Relaxed structures from a DFT study of these cases:
- C on O's site with added H near the interface of amorphous HfO2 on amorphous InGa3Zn2O8
- C on O's site near the interface of amorphous HfO2 on amorphous InGa3Zn2O8

They can include metastable forms and reference structures, such as a clean host or a free molecule. Learned potentials proposed many of the starting structures, and made any amorphous part.

A periodic cell (CGa30HHf40In10O159Zn20, charge +1), relaxed in HSE06:
261
Lattice="11 0 0 0 11 0 0 0 25.96" pbc="T T T"
Ga 0.905 4.835 0.178
O 0.649 1.286 0.411
Ga 1.853 9.298 0.579
O 4.55 5.707 0.693
O 0.669 7.91 0.72
O 4.352 10.957 0.668
O 10.274 5.803 0.919
O 3.518 8.432 0.909
Zn 4.783 1.874 1.002
In 9.772 2.403 1.133
O 7.686 9.93 1.313
Zn 7.292 0.827 1.71
O 1.854 5.465 1.674
O 7.237 5.842 1.669
Zn 7.12 7.936 1.818
In 9.768 9.818 1.871
O 1.012 10.289 1.936
O 6.241 2.597 2.138
Zn 5.758 4.561 2.081
Ga 4.54 9.756 2.115
Ga 1.417 1.244 2.159
O 3.167 1.99 2.183
Ga 0.526 6.736 2.247
O 9.106 7.787 2.326
O 0.602 2.978 2.414
O 9.339 0.835 2.505
Ga 8.924 5.554 2.533
In 3.484 6.749 2.454
O 8.9 3.681 2.558
Zn 2.657 3.812 2.696
O 5.252 8.054 2.862
O 5.789 0.036 3.018
O 1.725 7.824 3.122
O 4.264 4.914 3.348
O 3.335 10.147 3.444
O 10.615 5.746 3.527
Zn 7.567 2.82 3.645
Zn 4.057 0.979 3.719
Ga 1.509 9.62 3.736
Ga 0.211 4.038 3.904
O 10.31 9.634 4.007
O 1.192 0.715 4.07
O 8.192 6.05 4.258
In 10.111 0.785 4.533
O 1.947 4.259 4.549
In 9.08 7.938 4.488
Ga 6.777 10.641 4.498
Ga 5.471 7.867 4.717
O 7.127 8.871 4.662
O 3.494 6.899 4.884
O 8.05 0.965 4.96
O 10.29 2.951 5.059
O 6.61 3.57 5.081
Ga 3.501 5.055 5.149
O 3.712 1.916 5.298
Ga 7.25 5.185 5.541
O 1.64 9.278 5.583
O 5.928 6.427 5.714
O 5.92 0.222 6.01
In 1.926 1.212 6.03
Zn 5.099 2.878 6.177
Ga 2.799 8.02 6.152
O 4.611 8.691 6.331
O 9.77 7.884 6.433
O 10.843 0.314 6.559
Zn 0.041 9.309 6.684
Ga 7.503 1.093 6.798
Ga 10.489 3.397 6.83
O 4.098 4.51 6.813
Ga 4.773 10.367 7.129
O 8.007 5.18 7.24
O 1.087 2.612 7.327
O 10.596 5.142 7.313
Zn 5.725 7.233 7.413
O 3.052 10.974 7.391
O 6.367 2.32 7.586
O 9.136 2.304 7.585
Ga 9.154 6.617 7.61
O 2.073 7.47 7.743
O 8.358 10.758 7.825
Ga 9.98 0.63 8.231
O 7.448 7.664 8.224
Zn 0.958 5.929 8.304
O 5.809 10.404 8.628
In 7.741 3.609 8.68
Ga 4.273 4.689 8.729
O 0.407 9.858 8.675
O 4.566 6.672 8.848
Ga 7.467 9.413 8.871
Ga 2.224 10.34 8.915
Zn 1.854 2.668 9.011
Zn 5.532 1.535 9.196
O 3.831 2.913 9.172
O 10.22 6.941 9.196
O 6.065 4.673 9.471
Ga 2.894 7.404 9.489
O 2.408 5.502 9.626
O 3.484 9.193 9.614
O 2.025 0.798 9.969
Ga 10.733 8.726 10.021
O 9.979 1.018 10.075
O 7.266 2.006 10.107
In 6.274 6.638 10.225
O 8.956 9.352 10.166
O 9.015 4.13 10.331
O 6.421 8.834 10.506
Ga 9.572 5.867 10.622
O 1.341 7.884 10.613
Ga 4.873 9.917 10.709
O 4.884 0.742 10.802
O 1.22 3.164 10.764
Ga 8.371 0.837 11.026
O 8.154 6.858 11.127
Zn 0.595 0.488 11.174
In 3.374 2.054 11.214
Ga 1.916 4.837 11.41
Zn 7.217 3.32 11.585
O 0.025 5.348 11.617
Ga 7.941 8.766 11.699
O 3.579 4.051 11.79
O 4.859 6.757 11.774
In 10.315 3.126 11.858
O 0.136 9.687 11.883
O 7.773 10.612 12.266
O 4.492 9.463 12.431
O 8.397 1.985 12.536
Ga 1.113 8.088 12.497
Ga 4.796 5.122 12.599
H 7.195 5.542 12.597
O 0.055 1.394 12.839
O 2.815 1.014 12.919
C 6.642 4.638 12.861
O 2.065 6.371 12.869
Zn 5.564 8.048 13.148
O 10.528 7.449 13.307
O 1.292 3.78 13.382
O 7.483 8.178 13.371
Zn 10.448 10.538 13.482
O 9.655 4.164 13.61
Zn 3.344 10.266 13.636
Hf 0.177 5.533 13.738
Hf 7.525 0.8 14.106
Hf 1.623 2.01 14.14
O 2.018 8.659 14.107
O 6.902 4.386 14.243
O 4.191 5.228 14.457
Zn 8.873 7.561 14.482
O 5.831 1.951 14.842
Hf 3.063 6.95 14.767
O 9.056 10.732 14.821
O 0.665 0.032 15.049
O 4.896 7.882 14.99
O 6.219 10.52 15.221
O 9.753 5.945 15.315
O 8.606 2.141 15.351
O 3.342 2.485 15.379
Hf 5.218 3.806 15.428
Hf 8.637 4.16 15.359
O 1.439 5.778 15.394
O 3.225 10.575 15.548
O 0.709 2.407 15.986
Hf 4.751 0.69 16.209
Hf 10.131 1.029 16.151
Hf 1.475 9.519 16.231
O 7.878 7.756 16.265
Hf 6.15 8.835 16.349
O 6.926 4.561 16.612
O 2.711 7.83 16.603
O 10.877 7.967 16.683
Hf 0.125 5.939 16.906
O 9.908 4.245 17.061
Hf 2.332 2.957 17.177
O 4.396 3.864 17.271
O 10.385 10.397 17.362
O 6.11 1.328 17.651
O 5.428 7.369 17.719
Hf 9.176 8.601 17.721
O 4.939 9.911 17.653
O 3.601 1.523 17.859
O 1.63 4.692 17.932
O 7.566 9.807 17.894
O 9.633 1.718 18.004
Hf 6.777 5.967 18.008
O 2.192 10.038 17.976
Hf 3.564 8.236 18.435
O 1.251 1.985 18.65
O 8.391 6.894 18.737
Hf 5.311 2.831 18.867
Hf 10.46 3.434 18.893
O 10.785 5.862 18.938
O 1.661 7.699 19.185
Hf 6.538 0.05 19.275
Hf 10.115 0.21 19.323
Hf 2.762 0.472 19.411
O 6.001 4.83 19.358
O 3.714 6.363 19.52
O 10.109 8.941 19.491
O 6.995 2.175 19.872
O 8.874 4.32 19.857
Hf 1.727 5.739 19.858
O 4.75 0.981 20.028
O 3.48 9.518 20.104
O 0.883 10.841 20.255
O 8.365 10.89 20.253
O 4.175 3.419 20.431
O 10.045 1.962 20.483
O 0.732 3.968 20.468
Hf 9.472 6.221 20.46
Hf 0.886 8.83 20.655
O 6.232 9.704 20.913
Hf 4.652 5.314 21.124
O 2.475 1.582 21.202
O 0.315 6.821 21.299
Hf 7.769 3.294 21.353
O 8.242 7.572 21.374
Hf 0.665 2.243 21.596
O 2.623 5.634 21.696
Hf 8.158 9.55 21.835
O 6.586 4.872 21.858
O 5.319 7.15 21.926
Hf 4.47 9.068 21.882
O 10.312 9.505 21.984
Hf 4.3 2.023 22.059
O 2.334 8.447 22.133
O 9.027 5.247 22.244
O 6.306 2.182 22.529
O 4.333 10.968 22.557
O 4.23 3.988 22.885
Hf 7.204 6.581 22.875
O 8.762 2.695 23.028
Hf 1.681 6.768 23.087
O 0.515 3.411 23.199
O 0.491 0.887 23.277
O 7.199 8.624 23.454
O 8.694 10.663 23.535
Hf 10.695 10.138 23.822
Hf 9.68 4.314 23.936
O 0.342 8.186 23.954
O 4.335 8.899 24.024
O 3.218 1.689 24.057
Hf 7.154 2.147 24.439
O 5.843 5.928 24.425
O 3.155 6.348 24.382
O 0.349 5.755 24.48
O 8.62 6.39 24.511
Hf 3.961 10.832 24.586
O 6.123 0.261 24.703
Hf 1.314 2.15 24.715
Hf 4.177 4.45 24.795
O 1.968 10.255 24.989
O 8.054 3.875 25.103
Hf 7.513 9.885 25.156
O 5.442 2.97 25.393
Hf 10.224 7.314 25.386
Hf 4.68 7.424 25.365
O 2.369 3.805 25.483
O 10.716 3.461 25.573
O 9.625 9.337 25.553
Zn 7.271 5.491 25.766
O 8.266 1.243 25.914
O 6.393 8.264 25.941

A periodic cell (CGa30HHf40In10O159Zn20, net moment 1 μB), relaxed in HSE06:
261
Lattice="11 0 0 0 11 0 0 0 25.96" pbc="T T T"
O 6.274 8.437 0.018
Ga 0.87 4.868 0.169
O 0.64 1.347 0.378
Ga 1.81 9.37 0.558
O 4.29 0.002 0.657
O 4.508 5.77 0.735
O 0.521 8.082 0.832
O 10.28 5.854 0.928
O 3.445 8.479 0.91
Zn 4.774 1.902 0.989
In 9.756 2.453 1.093
O 7.729 9.983 1.305
Zn 7.302 0.868 1.697
O 1.83 5.523 1.658
O 7.184 5.869 1.699
Zn 7.086 7.983 1.777
In 9.796 9.823 1.826
O 1.044 10.381 1.939
Ga 1.408 1.302 2.131
O 6.233 2.627 2.133
Zn 5.717 4.588 2.087
Ga 4.505 9.785 2.086
O 3.157 2.038 2.174
Ga 0.515 6.783 2.258
O 9.032 7.796 2.331
O 0.595 3.036 2.38
O 9.36 0.875 2.464
O 8.912 3.742 2.539
Ga 8.899 5.629 2.519
In 3.468 6.778 2.455
Zn 2.621 3.854 2.683
O 5.22 8.088 2.858
O 5.776 0.061 2.965
O 1.723 7.863 3.137
O 4.228 4.917 3.357
O 10.595 5.803 3.536
O 3.346 10.178 3.463
Zn 7.572 2.875 3.613
Zn 4.046 1.017 3.697
Ga 1.516 9.668 3.722
Ga 0.16 4.077 3.872
O 10.302 9.652 3.965
O 1.181 0.766 4.067
O 8.181 6.074 4.268
Ga 6.75 10.657 4.445
In 10.097 0.801 4.493
O 1.893 4.278 4.548
In 9.054 7.97 4.478
Ga 5.449 7.891 4.707
O 7.101 8.894 4.66
O 8.029 0.969 4.917
O 3.465 6.901 4.867
O 10.252 2.971 5.021
O 6.6 3.588 5.061
Ga 3.453 5.06 5.141
O 3.687 1.962 5.272
Ga 7.215 5.213 5.521
O 1.623 9.311 5.572
O 5.895 6.451 5.71
O 5.876 0.234 5.952
In 1.907 1.257 6.016
Zn 5.076 2.913 6.144
Ga 2.759 8.025 6.114
O 4.57 8.692 6.32
O 9.744 7.903 6.425
O 10.822 0.327 6.527
Ga 7.467 1.09 6.744
Zn 0.025 9.319 6.669
Ga 10.453 3.408 6.789
O 4.073 4.536 6.804
Ga 4.735 10.38 7.079
O 7.964 5.197 7.219
O 1.044 2.635 7.321
O 10.54 5.149 7.288
O 3.03 0.014 7.378
Zn 5.66 7.225 7.421
O 6.327 2.314 7.535
O 9.099 2.309 7.531
Ga 9.114 6.632 7.598
O 2.037 7.439 7.693
O 8.326 10.754 7.763
Ga 9.942 0.636 8.173
O 7.416 7.654 8.19
Zn 0.902 5.92 8.283
In 7.708 3.613 8.605
O 0.4 9.833 8.641
O 5.79 10.389 8.565
Ga 4.217 4.683 8.725
Ga 7.437 9.407 8.822
O 4.527 6.664 8.889
Ga 2.195 10.367 8.896
Zn 1.742 2.694 9.039
Zn 5.543 1.482 9.138
O 3.75 2.914 9.133
O 10.177 6.932 9.196
O 6.02 4.641 9.446
Ga 2.827 7.409 9.435
O 2.333 5.502 9.605
O 3.446 9.191 9.561
O 1.983 0.807 9.976
O 9.98 0.975 10.003
O 7.268 1.986 10.001
Ga 10.695 8.734 10
O 8.906 9.37 10.124
In 6.292 6.592 10.218
O 8.863 4.167 10.338
O 6.378 8.797 10.45
Ga 9.524 5.862 10.639
O 1.311 7.88 10.584
O 4.849 0.706 10.719
Ga 4.85 9.886 10.662
O 1.111 3.186 10.783
Ga 8.375 0.858 10.948
In 3.388 2.067 11.134
O 8.129 6.875 11.144
Zn 0.539 0.51 11.174
Zn 7.29 3.385 11.423
Ga 1.828 4.869 11.412
O 3.503 4.066 11.731
O 10.924 5.346 11.691
Ga 7.889 8.818 11.657
O 0.063 9.652 11.823
O 5.091 6.604 11.911
In 10.344 3.13 12.1
O 7.599 10.704 12.156
O 8.543 2.006 12.433
O 4.458 9.377 12.368
Ga 1.104 8.09 12.474
Ga 4.788 4.973 12.613
O 2.035 6.378 12.798
O 2.995 1.124 12.922
O 0.189 1.301 12.93
C 6.348 3.937 12.985
Zn 5.638 8.052 13.158
O 7.543 8.257 13.346
O 1.225 3.807 13.37
O 10.558 7.476 13.407
Zn 10.38 10.472 13.446
Zn 3.405 10.303 13.576
H 7.164 4.183 13.658
O 9.612 4.24 13.802
Hf 0.15 5.57 13.856
Hf 7.418 0.875 14.026
O 2.092 8.685 14.025
Hf 1.794 2.103 14.133
O 4.19 5.285 14.39
Zn 8.941 7.63 14.504
Hf 3.104 6.959 14.66
O 8.853 10.736 14.67
O 5.722 1.943 14.892
O 4.884 7.923 14.944
O 0.275 10.516 15.154
O 6.158 10.519 15.213
O 8.538 2.159 15.297
Hf 5.234 3.85 15.314
O 1.567 5.764 15.319
O 3.045 10.857 15.414
O 3.183 2.894 15.511
O 9.971 5.951 15.617
O 7.025 4.913 15.74
O 0.687 1.935 15.818
Hf 8.921 4.152 15.779
Hf 9.956 0.839 16.076
O 8.009 7.914 16.152
Hf 1.547 9.436 16.164
Hf 4.739 0.602 16.261
Hf 6.168 8.751 16.352
O 2.688 7.686 16.578
O 10.957 8.086 16.804
O 10.922 4.036 16.965
Hf 0.573 6.151 17.038
Hf 1.871 2.973 17.194
O 5.212 4.028 17.278
O 4.74 9.792 17.448
O 9.929 10.397 17.529
O 5.485 7.213 17.608
O 6.033 1.191 17.708
O 8.423 4.288 17.749
Hf 9.072 8.495 17.808
O 3.504 1.779 17.87
O 9.582 1.852 17.859
Hf 6.781 5.561 17.885
O 2.106 10.086 17.914
O 2.11 4.844 17.981
O 7.331 9.597 18.009
Hf 3.659 8.083 18.404
O 1.067 1.763 18.642
O 8.194 6.816 18.717
Hf 5.261 2.771 18.898
Hf 10.074 3.647 18.875
O 10.741 5.751 18.9
O 1.689 7.552 19.053
Hf 10.177 0.466 19.227
Hf 6.562 0.011 19.337
Hf 2.705 0.466 19.336
O 6.16 4.661 19.564
O 3.844 6.388 19.62
O 10.102 8.396 19.59
O 6.969 2.077 19.864
Hf 1.79 5.644 19.903
O 4.675 0.937 20.009
O 3.498 9.432 20.007
O 8.473 10.814 20.141
O 0.826 10.739 20.191
O 0.761 3.914 20.31
O 8.897 4.503 20.286
O 9.918 2.086 20.446
O 4.157 3.436 20.472
Hf 9.444 6.479 20.457
Hf 0.89 8.745 20.548
O 6.226 9.809 20.989
O 2.387 1.575 21.144
Hf 4.723 5.334 21.204
Hf 7.573 3.342 21.299
O 0.394 6.765 21.293
O 8.081 7.699 21.354
Hf 0.597 2.315 21.512
O 2.666 5.618 21.737
Hf 8.171 9.639 21.843
Hf 4.424 9.072 21.851
O 5.3 7.208 21.991
O 10.314 9.461 21.974
Hf 4.202 2.023 22.05
O 6.606 4.945 22.058
O 2.317 8.448 22.076
O 6.21 2.184 22.527
O 9.106 5.715 22.495
O 4.249 10.977 22.537
O 8.682 2.834 22.923
O 4.217 3.994 22.924
Hf 7.238 6.711 22.97
O 0.482 3.479 23.122
Hf 1.659 6.792 23.071
O 0.452 0.954 23.233
O 7.194 8.753 23.49
O 8.722 10.764 23.513
Hf 9.676 4.364 23.849
Hf 10.72 10.171 23.778
O 3.178 1.717 24.033
O 0.387 8.224 23.985
O 4.27 8.931 24.011
Hf 7.101 2.24 24.412
O 3.11 6.381 24.41
O 0.317 5.803 24.49
O 5.793 6.003 24.482
Hf 3.938 10.862 24.564
O 6.093 0.336 24.699
Hf 1.278 2.195 24.669
O 8.463 6.679 24.749
Hf 4.144 4.517 24.804
O 8.044 3.971 25.037
O 1.922 10.309 24.959
Hf 7.522 9.98 25.147
O 5.426 3.038 25.412
Hf 10.212 7.369 25.388
Hf 4.636 7.485 25.37
O 10.683 3.508 25.523
O 2.334 3.84 25.469
O 9.639 9.435 25.514
Zn 7.232 5.522 25.798
O 8.223 1.331 25.885

A periodic cell (CGa30HHf40In10O159Zn20, charge -1), relaxed in HSE06:
261
Lattice="11 0 0 0 11 0 0 0 25.96" pbc="T T T"
O 6.235 8.421 0.023
Ga 0.849 4.848 0.157
O 0.634 1.347 0.397
Ga 1.79 9.367 0.563
O 4.491 5.754 0.741
O 4.289 10.993 0.666
O 0.46 8.111 0.847
O 10.261 5.846 0.926
O 3.421 8.465 0.915
Zn 4.766 1.894 0.989
In 9.751 2.444 1.101
O 7.714 9.973 1.287
O 1.811 5.52 1.64
Zn 7.293 0.856 1.683
O 7.172 5.854 1.695
Zn 7.066 7.973 1.773
In 9.783 9.806 1.817
O 1.044 10.38 1.952
Ga 1.405 1.297 2.144
O 6.218 2.624 2.138
Zn 5.696 4.582 2.078
Ga 4.498 9.777 2.091
O 3.153 2.037 2.184
Ga 0.499 6.776 2.247
O 9 7.787 2.34
O 0.586 3.034 2.391
O 9.351 0.859 2.464
O 8.902 3.733 2.548
Ga 8.882 5.622 2.526
In 3.456 6.772 2.456
Zn 2.606 3.856 2.683
O 5.212 8.082 2.864
O 5.774 0.056 2.975
O 1.712 7.849 3.13
O 4.214 4.918 3.361
O 10.583 5.801 3.532
O 3.34 10.173 3.469
Zn 7.551 2.873 3.617
Zn 4.045 1.014 3.707
Ga 1.51 9.654 3.726
Ga 0.148 4.076 3.882
O 10.297 9.641 3.959
O 1.175 0.765 4.077
O 8.173 6.062 4.281
In 10.091 0.793 4.494
O 1.883 4.29 4.546
In 9.046 7.963 4.485
Ga 6.747 10.658 4.46
Ga 5.443 7.882 4.718
O 7.094 8.893 4.671
O 8.027 0.972 4.925
O 3.467 6.909 4.879
O 10.25 2.969 5.036
O 6.593 3.583 5.076
Ga 3.445 5.065 5.147
O 3.683 1.962 5.282
Ga 7.221 5.2 5.55
O 1.623 9.3 5.574
O 5.897 6.441 5.721
O 5.874 0.249 5.963
In 1.903 1.248 6.026
Ga 2.77 8.03 6.139
Zn 5.068 2.915 6.171
O 4.58 8.7 6.328
O 9.766 7.891 6.419
O 10.818 0.318 6.529
Zn 0.034 9.312 6.684
Ga 7.465 1.112 6.756
Ga 10.45 3.415 6.806
O 4.051 4.535 6.81
Ga 4.746 10.385 7.098
O 7.991 5.181 7.239
O 1.035 2.618 7.334
O 10.571 5.155 7.291
O 3.031 0.003 7.38
Zn 5.69 7.226 7.433
O 9.094 2.319 7.55
O 6.337 2.331 7.56
Ga 9.128 6.634 7.606
O 2.047 7.452 7.718
O 8.326 10.766 7.763
Ga 9.94 0.646 8.172
O 7.451 7.676 8.151
Zn 0.923 5.921 8.314
O 5.8 10.408 8.58
In 7.713 3.62 8.68
Ga 4.205 4.696 8.738
O 0.411 9.826 8.65
Ga 7.449 9.412 8.818
O 4.537 6.685 8.878
Ga 2.207 10.358 8.906
Zn 1.774 2.69 9.036
O 3.77 2.907 9.131
Zn 5.512 1.545 9.164
O 10.202 6.928 9.202
O 6.013 4.674 9.421
Ga 2.854 7.41 9.466
O 2.372 5.494 9.619
O 3.461 9.198 9.584
O 1.98 0.802 9.973
O 9.962 0.983 9.999
Ga 10.711 8.723 10.009
O 7.23 2.034 10.084
O 8.925 9.368 10.117
In 6.265 6.593 10.259
O 8.943 4.137 10.362
O 6.395 8.799 10.43
Ga 9.547 5.853 10.649
O 1.331 7.875 10.599
O 4.835 0.722 10.728
Ga 4.876 9.902 10.668
O 1.171 3.177 10.792
Ga 8.362 0.863 10.961
O 8.138 6.869 11.103
Zn 0.526 0.487 11.152
In 3.364 2.056 11.177
Ga 1.891 4.846 11.466
Zn 7.256 3.343 11.601
Ga 7.901 8.82 11.643
O 3.588 4.057 11.719
O 10.954 5.337 11.699
O 0.071 9.64 11.832
O 4.948 6.7 11.864
In 10.326 3.149 12.03
O 7.596 10.69 12.155
O 4.533 9.43 12.387
O 8.559 1.976 12.455
Ga 4.907 5.007 12.54
Ga 1.12 8.078 12.49
O 2.059 6.368 12.814
O 2.943 1.055 12.945
O 0.153 1.316 12.874
C 6.58 4.275 13.109
H 7.23 5.16 13.144
Zn 5.647 8.057 13.169
O 1.336 3.825 13.338
O 7.556 8.219 13.313
O 10.568 7.456 13.406
Zn 10.387 10.476 13.45
Zn 3.443 10.262 13.621
O 9.757 4.161 13.843
Hf 0.209 5.563 13.867
O 2.118 8.648 14.033
Hf 7.412 0.888 14.05
Hf 1.714 2.082 14.092
O 4.196 5.217 14.395
Zn 8.927 7.586 14.499
O 5.702 2.013 14.75
Hf 3.167 6.916 14.672
O 8.873 10.729 14.672
O 4.913 7.933 14.963
Hf 5.607 4.005 15.103
O 0.37 10.579 15.124
O 8.501 2.151 15.338
O 1.612 5.732 15.347
O 6.117 10.616 15.276
O 3.151 2.57 15.532
O 3.209 10.658 15.507
O 10.019 5.962 15.617
O 0.585 2.006 15.777
Hf 9.009 4.149 15.784
O 7.204 5.104 15.762
Hf 9.948 0.824 16.085
Hf 4.624 0.934 16.138
O 7.984 7.974 16.117
Hf 1.573 9.414 16.157
Hf 6.155 8.849 16.409
O 2.736 7.666 16.593
O 10.994 8.072 16.77
O 10.928 4.048 16.987
Hf 0.628 6.151 17.065
Hf 1.847 2.943 17.171
O 5.408 3.953 17.167
O 9.998 10.366 17.509
O 5.958 1.183 17.64
O 5.502 7.174 17.586
O 8.442 4.238 17.756
Hf 9.111 8.467 17.756
O 4.879 9.714 17.845
O 3.488 1.812 17.897
O 9.558 1.809 17.873
Hf 6.808 5.556 17.867
O 2.104 10.069 17.912
O 2.139 4.799 17.994
O 7.424 9.618 17.958
Hf 3.695 8.041 18.421
O 1.054 1.763 18.613
O 8.24 6.806 18.686
Hf 5.263 2.785 18.847
Hf 10.064 3.615 18.88
O 10.754 5.717 18.911
O 1.679 7.482 19.008
Hf 10.078 0.401 19.245
Hf 6.41 10.911 19.227
Hf 2.666 0.455 19.323
O 6.148 4.653 19.557
O 3.851 6.373 19.647
O 10.136 8.395 19.559
O 6.911 2.039 19.825
Hf 1.787 5.593 19.912
O 4.618 0.904 20.003
O 3.285 9.381 20.084
O 8.365 10.778 20.112
O 0.769 10.748 20.189
O 0.745 3.877 20.333
O 8.898 4.497 20.306
O 9.877 2.053 20.441
Hf 9.457 6.484 20.447
O 4.147 3.42 20.451
Hf 0.963 8.737 20.498
O 6.133 9.729 20.928
O 2.361 1.547 21.151
Hf 4.724 5.301 21.206
Hf 7.547 3.299 21.25
O 0.404 6.765 21.271
O 8.048 7.672 21.328
Hf 0.565 2.259 21.505
O 2.654 5.595 21.748
Hf 8.095 9.618 21.799
Hf 4.37 9.04 21.867
O 10.248 9.446 21.939
Hf 4.193 1.989 22.01
O 5.268 7.175 22.008
O 6.612 4.917 22.051
O 2.273 8.433 22.139
O 6.198 2.157 22.511
O 9.119 5.739 22.523
O 4.242 10.952 22.54
O 8.668 2.806 22.889
O 4.211 3.96 22.914
Hf 7.216 6.693 22.962
O 0.479 3.438 23.115
Hf 1.622 6.766 23.068
O 0.415 0.921 23.239
O 7.119 8.739 23.457
O 8.656 10.743 23.483
Hf 10.647 10.14 23.731
Hf 9.675 4.32 23.808
O 3.163 1.698 24.028
O 0.343 8.207 23.981
O 4.241 8.915 24.021
Hf 7.092 2.232 24.394
O 3.079 6.354 24.416
O 0.285 5.784 24.491
O 5.764 5.978 24.481
Hf 3.927 10.852 24.568
O 6.084 0.328 24.707
Hf 1.267 2.158 24.667
Hf 4.125 4.49 24.786
O 8.399 6.748 24.77
O 8.023 3.987 24.982
O 1.926 10.311 24.976
Hf 7.485 9.938 25.123
O 5.416 3.025 25.408
Hf 10.177 7.357 25.383
Hf 4.604 7.459 25.367
O 10.66 3.49 25.512
O 2.314 3.816 25.462
O 9.597 9.428 25.488
Zn 7.221 5.518 25.789
O 8.214 1.364 25.889
